Calculated properties

| compound | symmetry | system | theory | result |
|---|---|---|---|---|
| BaAgAuF6 | C2 | +2.25% shear strain between [001] and [010] | DFT (PBEsol) | energy relative to the unstrained structure 0.095 meV per atom; τ 0.079 GPa |
| Cd4SnGeO8 | C2/m | +0.5% biaxial strain in the (010) plane | r2SCAN meta-GGA | cell volume per atom 13.4 Å^3/atom |
| BeCd4Se3Te2 | Imm2 | - | HSE06 hybrid DFT | cell length a 4.273 Å; b-axis length 4.307 Å; c 31.18 Å; calculated density 5.503 g/cc; ⟨dNN⟩ 2.616 Å; shortest Te–neighbor distance in the first coordination shell 2.501 Å |
| Be4TeO3 | P-43m | - | DFT (PBEsol) | E_form -1.47 eV atom⁻¹ |